DFT results

rev-vdW-DF2//r2SCAN+rVV10 run on a-SiO2 (4.1 F/nm²), etch step (*O)SiF3 + HF(g) → *OH + SiF4(g) (HF breaking the last Si-O back bond; once the site has reacted with 2 HF), initial d(Si-F) = 1.56, 1.57, 1.57 Å and d(Si-O) = 1.60 Å at the reacting Si, 1.60 Å bond broken, cell area 1.45 nm² (remark: r2SCAN+rVV10 missed its lab check on barriers; one patch of a glass that a learned potential made; one site of one small amorphous model; the surface is metastable, as it has a lower form) finished: activation barrier (from the adsorbed state) = 1.06 eV, transition-state energy (relative to the separated reactants) = 0.69 eV, reverse barrier (from the adsorbed products) = 1.01 eV
HSE06-D3(BJ)//r2SCAN+rVV10 with a ωB97M-V cluster correction run on β-Si3N4(0001) with surface group densities of 6.0 nm⁻² for NH2 and 6.0 nm⁻² for NH, etch step (*N)GeF3 + HF(g) → *NH + GeF4(g) (HF breaking the last Ge-N back bond; once the site has reacted with 2 HF; Ge in place of the reacting Si atom; the site also has a dative bond to *NH; the site also has a dative bond to *NH2), lateral cell size: 1.50 nm² (remark: r2SCAN+rVV10 missed its lab check on barriers; a higher saddle may lie on the way; other bonds change too; the reference surface relaxed to a lower form) finished: activation barrier (from the adsorbed state) = 1.61 eV, transition-state energy (relative to the separated reactants) = 1.03 eV
HSE06-D3(BJ)//r2SCAN+rVV10 with a ωB97M-V cluster correction run on otherwise Cl-terminated Ge(001)-(2×1), reaction I* + H* → HI(g) (recombinative desorption) at the two atoms of one dimer (Ge-I and Ge-H), 2.56 nm² simulation cell (remark: r2SCAN+rVV10 missed its lab check on barriers; the saddle covers only part of the step) finished: activation barrier = 1.69 eV, reverse barrier (from the adsorbed products) = 0.32 eV, overall barrier (largest rise from any state to a later one, desorption included) = 2.35 eV
r2SCAN+rVV10 run on glassy ZrO2, reaction Zr-O + HBr → Zr-Br + H-O of one molecule with one Zr-O bond, for the bond with the lowest-energy transition state found (remark: barely checked against measurements; a learned potential made the glass; probably about 0.2 eV too low, to judge by coupled cluster on molecules; the search is unsure in glasses with a metal; the molecule may have easier ways to react) finished: activation barrier (from the molecule's lowest state beside the bond) = 0.05 eV
ωB97M-V//r2SCAN+rVV10 run on F-terminated m-HfO2(-111) (18.3 F nm⁻²), ligand transfer F* + SiF2Cl2 → Cl* + SiF3Cl, which hands Cl to a top Hf atom (originally bonded to 5 F and 3 O), in-plane supercell area: 1.31 nm2 (remark: r2SCAN+rVV10 missed its lab check on barriers; the barrier may be largely the molecule's release from another site; the starting site has a lower form; the surface is metastable, as it has a lower form) finished: activation barrier (from the adsorbed state) = 1.08 eV, transition-state energy (relative to the separated reactants) = 0.49 eV, reverse barrier (from the adsorbed products) = 0.67 eV
HSE06-D3(BJ)//r2SCAN+rVV10 run on otherwise clean (110)-oriented InP surface, reaction AsH3(g) + Cl* → AsH2* + HCl(g) (exchange with a surface group; the molecule's H atom bonds to the surface group's Cl atom, and the rest of the molecule stays on the surface) at a surface In atom, next to an H-covered P atom, in-plane cell area 1.47 nm² (remark: not checked against measurements; the barrier may be largely the molecule's release from another site; the saddle may be that of another motion) finished: activation barrier (from the adsorbed state) = 1.26 eV, transition-state energy (relative to the separated reactants) = 0.22 eV, reverse barrier (from the adsorbed products) = 0.02 eV, overall barrier (largest rise from any state to a later one, desorption included) = 1.69 eV
r2SCAN+rVV10 run on Si(100)-(2×1) slab fully Br-capped at the dimers, one Br per dimer atom, etch step (*Si)2(*SiBr)SiBr + Cl(g) → (*Si)2SiBrCl + *SiBr• (Cl• breaking the Si-Si dimer bond), in-plane supercell area: 1.18 nm2 (remark: this method missed its lab check on barriers; a barrierless path may exist; semilocal DFT tends to lower or remove radicals' barriers) finished: activation barrier (from the adsorbed state) = 0.38 eV, reverse barrier (from an intermediate) = 1.09 eV
r2SCAN+rVV10 run on chlorinated α-Al2O3(0001) with 5.1 terminal Cl and 5.1 bridging OH per nm², reaction O-H* + SiH2Cl2 → O-SiH2Cl* + HCl (first ligand exchange), computational cell spanning 1.37 nm^2 (remark: this method missed its lab check on barriers) finished: activation barrier (from the adsorbed state) = 2.10 eV, transition-state energy (relative to the separated reactants) = 1.85 eV, reverse barrier (from an intermediate) = 0.42 eV, overall barrier (largest rise from any state to a later one, desorption included) = 2.10 eV